Simulation summary

Within PBE+U, B2Gd3Ni11Pd2 (Cmmm, orthorhombic) is found to have a net moment of 1.15 μB/atom. Heusler MnNi2Si was studied in SCAN, where its net moment equals 1.05 μB/atom. Within DFT (PBE), MnO4TiZn (Imma, orthorhombic) (-1.5% uniaxial deformation along [001]) is found to have a net moment of 0.70 μB/atom. Within DFT-LDA, CoFeHfNi (Pmm2, orthorhombic) is found to have a net moment of 0.86 μB/atom.